H-covered GaN(0001)-(2×2) surface with N adatoms, reaction GaCl(g) → GaCl* (adsorption of a growth species), 1.05 nm² cell by ωB97M-V//r2SCAN+rVV10 (remark: not checked against measurements; a bond of the slab itself opens) => adsorption energy E(surface + adsorbate) − E(surface) − E(free adsorbate) -1.63 eV
the aqueous cleavage of the Si-O bond of SiF3-OSi(OH)2F (a cluster model of SiO2) by water (helped by H3PO4), 3 further explicit waters, etchant at 1 mol/L, associative path by r2SCAN-D4/SMD//B3LYP-D4 (remark: this method missed its lab check; rough, as its top isn't a saddle) => maximum Gibbs energy rise from the reactants or any minimum to a later transition state at 25 °C 31.3 kJ/mol, per-bond log10 TST rate (rate in s⁻¹) for 1 M etchant at T = 25 °C 7.3
gaseous AsHBr2, name: dibromoarsine by binary-encounter-Bethe (BEB) theory on Hartree-Fock orbitals with an ωB97M-V threshold (remark: not checked against measurements) => σ$_{ion}$ (total, electron impact, 10 eV) 0.00742 Å², σ$_{ion}$ (total, electron impact, 12 eV) 0.571 Å², σ$_{ion}$ (total, electron impact, 15 eV) 2.49 Å², σ$_{ion}$ (total, electron impact, 20 eV) 5.70 Å², σ$_{ion}$ (total, electron impact, 30 eV) 9.38 Å², σ$_{ion}$ (total, electron impact, 50 eV) 11.8 Å²
zinc-blende AlAs (space group F$\bar{4}$3m, cubic), iridium at the aluminum position (Ir$_{\mathrm{Al}}$) by HSE06 (remark: a charge may not be stable) => highest stable charge q 2 e
silicon dangling bond with three silicon back bonds near the interface of HfO$_{2}$ on SiO$_{2}$/Si(001), 0.6 Å into the Si from interface 4, the lower (001) face of Si against SiO2, total charge 0, reaction: Si• + H2O → Si-OH + H by r2SCAN+rVV10 + transition-state theory with a kT/h prefactor (remark: one path at one site in one model; the released atom ends up bonded, not free; not checked against measurements) => log10(k$_{f}$/s⁻¹) with zero-point energy correction at 125 °C 1.5, log10(k$_{f}$/s⁻¹) with zero-point energy correction at 400 °C 6.4, log10 k$_{r}$ (s⁻¹, ZPE-corrected, T = 125 °C) 2.8, log10 k$_{r}$ (s⁻¹, ZPE-corrected, T = 400 °C) 7.2
fluorinated monoclinic HfO2(-111), with 18.3 F per nm², ligand transfer F* + AlCl(CH3)2 → Cl* + AlF(CH3)2, which hands Cl to a top Hf atom (originally bonded to 5 F and 3 O; already with 1 Cl in place of as many F), 1.31 nm² cell by HSE06-D3(BJ)//r2SCAN+rVV10 (remark: not checked against measurements; the starting surface has a lower form; the surface is metastable, as it has a lower form) => reactant adsorption energy before reaction (negative means binding) -1.53 eV, energy of reaction from the isolated reactants to the adsorbed products, without desorption -0.91 eV
amorphous Al$_{2}$O$_{3}$ surface with an OH density of 7.2 nm⁻², reaction CF3COOH → C2O2F3* + H*, 1.11 nm² cell by ωB97M-V//r2SCAN+rVV10 (remark: not checked against measurements; one patch of a glass that a learned potential made; the slab has a lower form) => ΔE$_{r}$ for forming the adsorbed products from the non-interacting reactants, with the surface annealed -1.77 eV
bond scission of adsorbed BNB that gives BN* and B* on iridium (111) by optB88-vdW//rev-vdW-DF2 (remark: the same calculation in rev-vdW-DF2 missed its lab check) => E$_{a}$ from the adsorbed reactant 1.62 eV